Formula & Space group & Case & Functional & Remark & dNN(Ce–O) at q = +2 [Å] & off-centre displacement of the Ce atom at charge +2 [Å] \\
\hline
ordered Hf₀.₅Zr₀.₅O₂ & P-1 & cerium-for-zirconium substitution (CeZr), ordered alloy & DD-RSH-CAM & this charge state isn't settled & 2.12 & 0.22 \\